Mg$_2$PN$_3$ (No. 36) by HSE06 -> E$_f$ -1.02 eV per atom
orthorhombic Ba$_2$SiO$_4$ (No. 62) by r2SCAN0 -> E$_f$ -3.31 eV per atom [measured: formation enthalpy -549.03 kcal/mol (298 K)]
tetragonal tungsten bronze Ba$_3$Nb$_5$O$_{15}$ by HSE06 -> theoretical band gap 0.00 eV
aluminate sodalite Cd$_4$Al$_6$O$_{12}$Te, (321)-oriented surface by r²SCAN (remark: may be polar) -> surface formation energy 1.35 J/m^2